Simulation summary

Within HSE06@PBE, BaZnSe₂ in P3m1 (under 0.5 GPa) is found to have a calculated E_g of 1.3 eV.

YScGaN₃ in Imm2 (under 15 GPa) was studied in GLLB-SC, where its calculated direct gap E_g,dir equals 2.945 eV.